{"formula": "CaSc4Au5", "sg": "P4/mmm", "xc": "r2SCAN", "CIE 1976 lightness": 68, "CIELAB a*": 11, "CIELAB yellow-blue coordinate b*": 11, "metric chroma C*ab": 16}
{"formula": "La6PtIn3", "sg": "Pnnm", "xc": "r2SCAN", "mean atomic volume [Å³/atom]": 31.9}
{"formula": "Fe3Ir2Pd", "sg": "P4/mmm", "xc": "r2SCAN", "per-atom electron population of the occupied Fe(3d) states": 6.5, "normalized first moment of the occupied Fe 3d projected density of states about EF [eV]": -3.72, "per-atom electron population of the occupied Ir(5d) states": 8.1, "normalized first moment of the occupied Ir 5d projected density of states about EF [eV]": -3.47, "per-atom electron population of the occupied Pd(4d) states": 9.4, "normalized first moment of the occupied Pd 4d projected density of states about EF [eV]": -3.40}
{"formula": "MgV3O(PO4)3", "sg": "P21/m", "xc": "r2SCAN+U", "mean Bader basin volume V_Bader of Mg [Å³]": 5.8, "mean Bader basin volume V_Bader of V [Å³]": 8.5, "mean Bader basin volume V_Bader of P [Å³]": 2.8, "mean Bader basin volume V_Bader of O [Å³]": 14.9}
{"formula": "NiPd9Pt2", "sg": "P4/mmm", "xc": "r2SCAN", "heat of formation [eV/atom]": -0.01}
{"formula": "RbTlSnCl6", "sg": "P-31c", "case": "119Sn Mössbauer resonance", "xc": "r2SCAN+rVV10", "tin isomer shift referenced to SnO2 or CaSnO3 [mm/s]": 0.69, "Sn quadrupole splitting [mm/s]": -0.03, "EFG tensor eigenvalue Vzz for Sn [×10²¹ V/m²]": 0.36, "EFG asymmetry parameter η at the Sn site": 0.00}
{"formula": "FeAgSn4", "sg": "I4/mcm", "xc": "r2SCAN", "EFG tensor eigenvalue Vzz for Fe [×10²¹ V/m²]": 4.34, "EFG asymmetry parameter η at the Fe site": 0.00, "EFG tensor eigenvalue Vzz for Ag [×10²¹ V/m²]": -4.65, "EFG asymmetry parameter η at the Ag site": 0.00, "EFG tensor eigenvalue Vzz for Sn [×10²¹ V/m²]": 8.85, "EFG asymmetry parameter η at the Sn site": 0.60}
{"formula": "C34H26F2N10O4Pd", "sg": "P-1", "xc": "r2SCAN", "r2SCAN band gap before spin-orbit correction [eV]": 1.50}
{"formula": "KCuSe", "sg": "P6_3/mmc", "xc": "r2SCAN", "single-crystal elastic constant C11 [GPa]": 106, "single-crystal elastic constant C12 [GPa]": 37.8, "single-crystal elastic constant C13 [GPa]": 15.0, "single-crystal elastic constant C33 [GPa]": 48.8, "single-crystal elastic constant C44 [GPa]": 18.0}
{"formula": "Sc8SiSe4S3", "sg": "R-3m", "xc": "r2SCAN", "ε1 at 633 nm": 0.50, "Im(ε) at 633 nm": 6.1}
{"formula": "MnAg3Zn12", "sg": "P4/mmm", "xc": "r2SCAN", "mean atomic volume [Å³/atom]": 14.6}
{"formula": "Ba3CaMo2O9", "sg": "C2", "xc": "r2SCAN+U", "elastic shear modulus [GPa]": 71.9, "Young's modulus of elasticity [GPa]": 179, "negative ratio of transverse to axial strain": 0.25, "ρ [g/cm³]": 6.02, "bulk modulus (K) [GPa]": 118, "universal anisotropy factor AU": 0.08}